Computed values

Calculations on orthorhombic BiLa4As2 [Cmcm, No. 63] with r2SCAN+rVV10 yield an electronic density of states at the Fermi level N(E_F) of 0.63 per eV per atom.
With r2SCAN meta-GGA, we obtain for κ-Mo4Hf9P (remark: metallic, and in good metals electrons carry most of the heat) a Pugh ratio (K/G) of 2.38, a speed of sound (longitudinal) of 4.35 km s⁻¹, a transverse speed of sound of 2.26 km s⁻¹, an average sound velocity of 2.53 km s⁻¹, a characteristic Debye temperature Θ of 278 K and a minimum phonon thermal conductivity of 0.67 W/mK.
With r2SCAN+rVV10, we obtain for monoclinic PbSr2BaI8 [P2/m, No. 10] an average Ba Bader charge of 1.52 e, an average Sr Bader charge of 1.56 e, an average Pb Bader charge of 1.06 e and an average I Bader charge of -0.71 e.
Calculations on orthorhombic RhZrSi [Pnma, No. 62] with r2SCAN meta-GGA yield a bulk modulus K of 192 GPa.
With r2SCAN+U, we obtain for monoclinic nickel gallate [Cm, No. 8] a density of states effective mass for electrons of 0.29 m₀, an effective DOS N_c (T = 300 K) of 3.8e+18 cm⁻³, an energy offset of the next same-spin conduction band of 0.63 eV, an effective hole mass for density of states calculations of 12 m₀, a hole effective density of states (Nv) at 300 K of 1.1e+21 cm⁻³ and an energy offset ΔE to the next same-spin valence band of 0.13 eV.
Calculations on HfTaMo6 [Amm2] with r2SCAN meta-GGA yield an absorption cross section per unit volume of a small sphere in water from 400 to 700 nm of 11 μm²/μm³ and an absorption cross section per unit volume of a small sphere in water from 700 to 1350 nm of 3.7 μm²/μm³.
With r2SCAN meta-GGA, we obtain for trigonal MoTaAgO6 [P-31c, No. 163] an average Bader volume of Ag of 17.7 Å^3, an average Bader volume of Ta of 9.1 Å^3, an average Bader volume of Mo of 8.6 Å^3 and an average Bader volume of O of 13.6 Å^3.
With r2SCAN shifted to the HSE06 gap, we obtain for rhombohedral MnZn4Se5 [R3m, No. 160] a computed E_onset − E_g of 0.08 eV, a direct absorption edge (α = 10 μm⁻¹) of 3.48 eV, an α_dir(589 nm) of 0.00 per μm and a photovoltaic efficiency limit of a 0.5 μm film from direct optical transitions of 10.9 %.
Calculations on orthorhombic Co2Y3Ge7 [Cmmm, No. 65] with r2SCAN meta-GGA yield a real dielectric function ε_1(633 nm) of 3.9 and an imaginary part of the dielectric function at 633 nm of 24.
With r2SCAN+U, we obtain for tetragonal Pu2KF6 [I4/mmm, No. 139] a Pu atomic magnetic moment μ(Pu) of 4.83 μB.
With r2SCAN meta-GGA, we obtain for rhombohedral Zr2SbS [R3m, No. 160] a DOS(E_F) (with SOC) of 0.59 per eV per atom.
With r2SCAN+rVV10, we obtain for monoclinic AlLaBaTe4 [P21/m, No. 11] a density of states effective mass for electrons of 0.51 m₀, an effective DOS N_c (T = 300 K) of 9e+18 cm⁻³, an energy separation to the next conduction band of 0.81 eV, an effective mass of a hole (m*_h) of 0.48 m₀, an effective hole mass for density of states calculations of 0.80 m₀ and a hole effective density of states (Nv) at 300 K of 1.8e+19 cm⁻³.